[HSE06] Ta2WMo3 (P4/mmm) (remark: doubtful: it includes the strain energy of another functional's geometry): formation energy per atom = -0.18 eV/atom
[r2SCAN] NaLiCdO2 (P3m1): min. optical phonon freq. at Γ (imag. as negative) = 119.9 1/cm, orientationally averaged electronic relative permittivity εr,∞ = 3.871, long-wavelength refractive index n∞ averaged over polarisation directions = 1.968
[optB86b-vdW] TaSi (#141), keeping the TaAl lattice: electronic density of states near the Fermi level (within about 0.2 eV) = 0.770 states/eV per atom, Fermi-surface average of vF = 4.297 10⁵ m/s
[r2SCAN] VCr3Se5S (P1): formation energy per atom = -0.93 eV/atom
[Stillinger-Weber (force field)] Zn4S2SeTe (#6), ε_[100] = +1.6%, uniaxial: strain-induced change in total energy = 1.936 meV atom⁻¹, stress along the uniaxial loading direction (positive for tension) = 1.721 GPa
[rSCAN] ordered Mg0.75Cd0.25O (#25): directional harmonic mean hole mass ⟨1/mh*⟩⁻¹ = 1.000 mₑ
[PBEsol] ordered InAs0.75P0.25 (#8) (remark: without LO-TO splitting): maximum zone-center phonon frequency (no LO-TO splitting) = 299 1/cm
[PET-OMAD-S+D3(BJ) (machine-learned potential)] Hf2GeN4 (#122), ε_[001] = -1.2%, uniaxial: strain-induced change in total energy = 1.520 meV atom⁻¹, stress along the uniaxial loading direction (positive for tension) = -3.333 GPa
[PBEsol] Zr4C2SbS (P-6m2): formation energy per atom = -1.20 eV/atom
[PBEsol] K2SrSnS4 (#121), -3% (001) biaxial strain: computed minimum direct energy gap = 2.355 eV
[r2SCAN] In3Ga2Tl2P7 (#160): directional harmonic mean hole mass ⟨1/mh*⟩⁻¹ = 0.101 mₑ
[HSE06] SrAlO3 (#221): computed Eg = 0.00 eV
[QSGW] SnSiO4 (Cmmm), -3% biaxial strain in the (001) plane: computed minimum direct energy gap = 6.210 eV
[PBEsol] Cd3Zn2STe4 (R3m): formation energy per atom = -0.42 eV/atom
[AM05] YZr4O9 (#1): electronic density of states near the Fermi level (within about 0.4 eV) = 0.310 states/eV per atom
[PET-OMAD-S (machine-learned potential)] YPd2Al (#194), pressurized to 12 GPa: min. optical phonon freq. at Γ (imag. as negative) = 91.10 1/cm